Zr2AuBe2 (P4/mbm) by DFT (r2SCAN) -> G-modulus 80 GPa, E 202 GPa